Simulation summary

compound, system, theory, remark, log10 of the backward rate constant (s⁻¹) at 250 °C
bare W(110) surface, "reaction Mo(NMe2)4 → C8H23MoN4* + H* (by C-H scission; Mo(NMe2)4 = tetrakis(dimethylamido)molybdenum) at a full inhibitor layer of acetylacetone (enol) (bound by Hacac → C5H7O2* + ½ H2; 2.7 per nm²), 1.48 nm² slab cell, gas phase at 10 Pa", transition-state theory on rev-vdW-DF2//r2SCAN+rVV10, "not checked against measurements; a product has no bond to the surface, and might desorb; with estimated vibrations", 0.5